Computed values

- Pb2HgZn3O6 [P3m1, no. 156]: PBEsol+D3(BJ) computed minimum direct band gap 0.325 eV
- Sr2OIBr [Ima2], +1.5% biaxial strain in the (100) plane: DFT (r2SCAN) computed minimum direct band gap 3.968 eV
- In5P4As [Imm2]: PBEsol+D3(BJ) computed minimum direct band gap 0.257 eV
- Mg2CdZn2Te5 [R3m, no. 160]: DFT-PBEsol computed minimum direct band gap 1.158 eV
- Ca4H6BrCl [C2/m, no. 12], biaxial ε∥ = +0.75%, (010) plane: HLE16 computed minimum direct band gap 2.263 eV
- CsK2I3 [P-3m1, no. 164]: HISS+SOC computed minimum direct band gap 4.874 eV
- RbLiMgTe2 [I-4m2, no. 119]: revM11 computed minimum direct band gap 7.367 eV
- NiAs-type barium oxide [P63/mmc, no. 194], uniaxially strained by -1.2% along [1-100]: SG4 computed minimum direct band gap 2.427 eV [expt.: unstrained BaO (NaCl type, Fm-3m): smallest direct gap = 3.98 eV (single crystal, 2 K, direct gap at X point)]
- InGa6P5As2 [R3m, no. 160]: r²SCAN+rVV10 computed minimum direct band gap 0.835 eV
- RbLi5H4At2 [C222, no. 21]: DFT (r2SCAN) computed minimum direct band gap 3.927 eV
- InGa3AlN5 [R3m, no. 160], biaxial ε∥ = -1.6%, (0001) plane: DFT-PBEsol computed minimum direct band gap 0.710 eV
- Pb3S2Te [P-3m1, no. 164]: WC computed minimum direct band gap 0.366 eV